Computed values

ordered Li₂InSb₀.₅As₀.₅ (P4/mmm), SL with (m, n) = (1, 1) by PBEsol (remark: doubtful) => density of states within about 0.4 eV of the Fermi level 0.281 states/eV per atom
Co2 Fe1 (P6̄m2) by r2SCAN => density of states within about 0.4 eV of the Fermi level 0.924 states/eV per atom, spin polarisation near the Fermi level -72.52 %, largest spin moment on one atom 2.743 μB